Calculated properties

* ZnTlAsO4 (#4): DFT-r2SCAN (remark: signs depend on the cell's orientation) e34 -0.10 C/m², e36 -0.01 C/m²
* FeGe4P4 (#1): DFT-r2SCAN (remark: signs depend on the cell's orientation) e21 0.02 C/m², e22 0.21 C/m², e23 0.08 C/m², e24 0.02 C/m², e25 0.05 C/m², e26 0.07 C/m²
* Y4Al4O11 (P1): DFT-r2SCAN (remark: signs depend on the cell's orientation) e31 -0.09 C/m², e32 -0.11 C/m², e33 -0.01 C/m², e34 -0.04 C/m², e35 0.01 C/m², e36 -0.07 C/m²
* BiMgCa2Sb (#36): r²SCAN+rVV10 and r²SCAN (remark: signs depend on the cell's orientation) e15 -0.04 C/m², e24 -0.15 C/m², e31 0.23 C/m², e32 -0.60 C/m², e33 0.92 C/m²
* sodium thioantimonite (#198): DFT-r2SCAN (remark: signs depend on the cell's orientation) e14 0.14 C/m²
* Ag2SrSiSe2S2 (#5): DFT-r2SCAN (remark: signs depend on the cell's orientation) e14 0.10 C/m², e16 -0.06 C/m², e21 0.03 C/m², e22 -0.22 C/m², e23 -0.38 C/m², e25 0.27 C/m²
* MoNb2O8 (#1): DFT-r2SCAN (remark: signs depend on the cell's orientation) e31 -0.02 C/m², e32 -0.04 C/m², e33 0.07 C/m², e34 0.18 C/m², e35 0.05 C/m², e36 0.00 C/m²
* BeSnAsP (Cc): DFT-r2SCAN (remark: signs depend on the cell's orientation) e31 -0.06 C/m², e32 0.05 C/m², e33 0.00 C/m², e35 -0.01 C/m²
* BaGe2P2 (#105): DFT-r2SCAN (remark: signs depend on the cell's orientation) e15 -0.06 C/m², e31 0.01 C/m², e33 0.03 C/m²
* Y3Sb5O12 (#217): DFT-r2SCAN (remark: signs depend on the cell's orientation) e14 0.26 C/m²
* V5CuO12 (#5): PBEsol+U (remark: signs depend on the cell's orientation) e14 -0.03 C/m², e16 0.13 C/m², e21 0.32 C/m², e22 -0.07 C/m², e23 0.14 C/m², e25 -0.04 C/m²
* CdCu2GeTeS3 (#8): DFT-r2SCAN (remark: signs depend on the cell's orientation) e31 0.06 C/m², e32 -0.10 C/m², e33 0.12 C/m², e35 -0.02 C/m²
* WMnZn2N4 (#121): r²SCAN and HSE06 (remark: signs depend on the cell's orientation) e14 -0.22 C/m², e36 -0.50 C/m²
* Ge7Si25 (#1): DFT-r2SCAN (remark: signs depend on the cell's orientation) e21 0.00 C/m², e22 0.00 C/m², e23 0.00 C/m², e24 0.00 C/m², e25 0.00 C/m², e26 0.00 C/m²
* Sr9As4S15 (#160): r²SCAN+rVV10 and r²SCAN (remark: signs depend on the cell's orientation) e15 -0.11 C/m², e22 -0.08 C/m², e31 -0.05 C/m², e33 0.43 C/m²
* BiCrSnO6 (P42nm): r²SCAN+U and HSE06 (remark: signs depend on the cell's orientation) e15 0.04 C/m², e31 0.07 C/m², e33 -0.08 C/m²